Computed values

zirconium trialuminide (space group I4/mmm), random distribution of zirconium vacancies, D0_23 structure, 12.0 defects per 100 lattice sites, i.e. 48% of the Zr sublattice by PBEsol (remark: a cell changed shape, which a film might not allow) → typical distance from Zr to the nearest Zr 3.90 Å, typical distance from Zr to the nearest Al 2.77 Å, typical distance from Al to the nearest Al 2.75 Å